Compound, Symmetry, Case, Method, Remark, Result
Rb2NaLiS2, P-4m2, -, GGA-PBEsol, -, long-wavelength refractive index n∞ averaged over polarisation directions 1.938; birefringence (ne − no) -0.011
TaNbMo2, "F-43m, cubic", -, r²SCAN, -, average volume per atom 16.6 Å³ per atom
WSn3S3Se5, "P3m1, trigonal", -, rSCAN, -, N(E) within ~0.4 eV of EF 0.200 states/eV per atom
NbWCN, Pm, -, r²SCAN, -, N(E) within ~0.2 eV of EF 0.098 states/eV per atom
K4ICl7, "P1, triclinic", -, r²SCAN, -, heat of formation -1.45 eV/atom
GaAl4AsSb4, "R3m, rhombohedral", -1.5% biaxial strain in the (0001) plane, HISS, -, calculated Eg^dir 0.827 eV; energy difference ΔE with respect to the unstrained lattice 5.469 meV per atom; half-trace of the in-plane stress tensor (compression negative) -2.163 GPa
MgCdSn2P2As2, "P1, triclinic", -, r²SCAN, -, reciprocal of the direction-averaged inverse hole effective mass 0.188 m_0; maximum zone-centre phonon frequency ω_max of the modelled cell 353.4 cm-1; mixing energy relative to MgSnPAs and CdSnPAs in the Cc structure -0.371 meV per atom
LaPdNiZn, "R3m, rhombohedral", -, HSE06, -, average volume per atom 19.5 Å³ per atom
HfTiIr6, "Fm-3m, cubic", -, HSE12s, -, B0 328 GPa
BaCaSe2, "R-3m, rhombohedral", -, GGA-PBEsol, -, modulus of rigidity (Hill average) 26.53 GPa; isotropic Young's modulus in the Voigt–Reuss–Hill (VRH) scheme 66.59 GPa; C11 76.39 GPa; C12 25.37 GPa; C13 32.49 GPa
RhPt2Zn, "C2/m, monoclinic", -, HSEsol, -, calculated energy gap 0.00 eV
Heusler HfCo2Sn, "Fm-3m, cubic", -, r²SCAN, -, N(E) within ~0.2 eV of EF 0.182 states/eV per atom; mean magnitude of the group velocity on the Fermi surface 5.510 10⁵ m/s; spin polarisation near the Fermi level 98.57 %; maximum local spin moment 1.211 Bohr magnetons
Y3CuSnS7, P63, +2% biaxial strain in the (0001) plane, HSE06, -, calculated energy gap 2.75 eV
ZnTlAlSe3Te, "P1, triclinic", -, r2SCAN+rVV10, -, average volume per atom 27.3 Å³ per atom
CmNi2, Fd-3m, -, GGA-PBEsol, not the ground state, C44 62.81 GPa; maximum local spin moment 6.488 Bohr magnetons; ν (Hill average) 0.332; longitudinal sound velocity vl (polycrystalline) 3.905 km s⁻¹; aggregate shear-wave velocity VS 1.956 km s⁻¹; Debye temperature from elastic wave velocities 266.8 K
Sr2PdPtH8, C2/m, -, GGA-PBEsol, -, longitudinal sound velocity vl (polycrystalline) 3.441 km s⁻¹; aggregate shear-wave velocity VS 1.833 km s⁻¹; Debye temperature from elastic wave velocities 267.6 K